Simulation summary

Ba2CaRuSb3 in P3m1 by DFT-r2SCAN => formation energy -0.91 eV/atom
Fe4Mg3MnMo4O16 in Cm by r²SCAN+U => formation energy -2.10 eV/atom
CuNiFeKrS4 in P21/c by r²SCAN+rVV10 => volume 21.3 Å³/atom
Bi2S2Te in Pnma by r²SCAN+rVV10 => magnetic moment 0.00 μB/atom
Mn6Nb3Si2Zr(11-20) in P3m1 by DFT-r2SCAN => surface energy 2.03 J/m2
CaMnIrO6 in P-31c by DFT-r2SCAN => net moment per magnetic atom with spins free to turn 0.00 μB
Gd2La6O11 in P63/mmc by DFT-r2SCAN => magnetic moment 0.00 μB/atom
Mn2WO5 in C2/c by r²SCAN+U (remark: the magnetic order is undecided) => largest atomic moment 4.22 μB, magnetisation 0.00 T, lead of parallel spins over the best other order -25 meV per magnetic atom
Ni3NbO6 in P21/c by r²SCAN+U => volume 10.5 Å³/atom
Ba2O in P21/m by the learned potential PET-MAD, at its own relaxed structure and not DFT's => volume in a learned potential, at its own relaxed structure 44.46 Å³ per atom, formation energy in a learned potential, at its own relaxed structures -1.832 eV per atom, energy above rivals in a learned potential, at its own relaxed structures 48 meV per atom
F6OSiTi in P-1 by r²SCAN+rVV10 => magnetic moment 0.00 μB/atom
Sc2Se3 in R-3c by DFT-r2SCAN => volume 24.3 Å³/atom